{"compound": "ferroelectric orthorhombic HfO₂", "system": "Zr–vacancy defect pair (Zr_Hf–V_O), charge -1, spin 1/2, on the O site with 4 Hf at a mean 2.18 Å, about C1 symmetry, nucleus: Hf with 6 O at 2.08 to 2.20 Å, 3.33 Å from the atom with the most spin", "method": "r²SCAN on HSE06 geometries", "remark": "hardly checked against measurements for such a metal; the electron may be partly the host's own; the orbital term is left out, and may be large; the isotropic part lacks core polarization", "A_iso(¹⁷⁷Hf) [MHz]": -26.3, "¹⁷⁷Hf anisotropic hyperfine parameter b (A∥ = a + 2b) [MHz]": 3.35}